Simulation summary

Crystal, Symmetry, Case, Method, Mean atomic volume [Å^3/atom]
In3GaSe3S, P3m1, +1.2% biaxial strain in the (0001) plane, PET-OMAD-S+D3(BJ) (machine-learned potential), 26.0